near-interfacial V_O in an amorphous SiO2/InGaZnO4 bilayer, both layers amorphous, 4.1 Å from interface 1 in a-SiO2, coordinated by 2 Si by HISS (remark: one site in one model; a metastable level in HSE06; not converged with the cell's size; the same calculation in HSE06 missed its lab check) → +1/0 trap level above the valence band edge of amorphous InGaZnO4 3.36 eV